First-principles data

compound  system  method  remark  Arrhenius activation energy of the reaction from the adsorbed state (400 °C) [eV]  log10 of the rate constant of the reaction from the adsorbed state in s⁻¹ (400 °C)  log10 of the reverse rate constant in s⁻¹ (400 °C)  log10 of the reaction probability per collision (400 °C)
amorphous SiO2 with 4.1 OH/nm²  reaction O-H* + WF6 → O-WF5* + HF at a full inhibitor layer of acetic acid (bound by AcOH + OH* → C2H3O2* + H2O; 3.4 per nm²), less one molecule per cell,, 1.45 nm² slab cell, gas phase at 10 Pa  transition-state theory on ωB97M-V//r2SCAN+rVV10  not checked against measurements; one patch of a glass that a learned potential made; the slab has a lower form; with estimated vibrations  0.80  5.9  6.4  -7.8